Calculated properties

formula & case & method & remark & result \\
\hline
(101)-oriented α-cristobalite SiO$_2$ with 4.9 single surface silanol groups per square nanometer & etch step (*O)3SiBr + HF(g) + H2O(g) → (*O)3SiF + HBr(g) + H2O(g) (HF replacing Br, with H2O as the proton's relay), 1.63 nm² cell & RPBE//r²SCAN+rVV10 & r2SCAN+rVV10 missed its lab check on barriers; a higher saddle may lie on the way; a lower path may exist; the saddle covers only part of the step & activation barrier (from the adsorbed state) 1.62 eV; transition-state energy (relative to the separated reactants) 0.85 eV; reverse barrier (from an intermediate) 1.76 eV \\
otherwise hydrogen-covered silicon (110) surface & reaction Ge2H6(g) → Ge2H5* + H* (dissociative adsorption) at two bonded surface atoms (bare Si and bare Si), 1.25 nm² cell & rev-vdW-DF2//r²SCAN+rVV10 & r2SCAN+rVV10 missed its lab check on barriers & activation barrier (from the adsorbed state) 0.30 eV; transition-state energy (relative to the separated reactants) -0.21 eV; overall barrier (largest rise from any state to a later one) 0.30 eV \\